Calculated properties

crystal  symmetry  case  functional  result
TaZn  P4/mmm  -  r2SCAN meta-GGA  mass density 12.98 g/cm³; average nearest-neighbor distance ⟨dNN⟩ 2.810 Å; unit cell dimension a 2.821 Å; unit-cell parameter c 3.960 Å; average distance from the Ta site to its 12 nearest neighbors 2.814 Å
YInCu2O4  #164  superlattice period 1 + 1  GGA-PBEsol  average volume per atom 14.4 Å³/atom
Sc4GaC2Sb  #187  -  GGA-PBEsol  frequency of the lowest Γ-point optical mode (negative values denote imaginary frequencies) 68.77 1/cm
ZrWTi2Si4  Pm  -  r2SCAN meta-GGA  unit cell dimension a 5.034 Å; lattice constant b 3.710 Å; unit-cell parameter c 6.520 Å; mass density 6.590 g/cm³; average nearest-neighbor distance ⟨dNN⟩ 2.493 Å; angle between the a and c axes of the conventional cell 91.41 deg